First-principles data

1. ordered In₀.₅Ga₀.₅As, PKA on the Ga sublattice, CuAu-ordered zinc blende, 4 As nearest neighbours, 144-atom supercell at 0 K, recoil along [-0.75 1 0.93], 65° from the nearest bond direction, impact parameter 2.0 Å to the In atom 3.6 Å ahead, single trajectory, 8.29 eV recoil energy: r²SCAN molecular dynamics time of maximum potential energy 218.1 fs, distance of the primary knock-on atom (PKA) from its initial position when the potential energy is highest 4.68 Å, d_min(As–As) reached in the cell 3.37 Å, minimum As–Ga pair separation r_min attained in the simulation box 2.27 Å, minimum As–In pair separation r_min attained in the simulation box 2.43 Å, d_min(Ga–Ga) reached in the cell 2.62 Å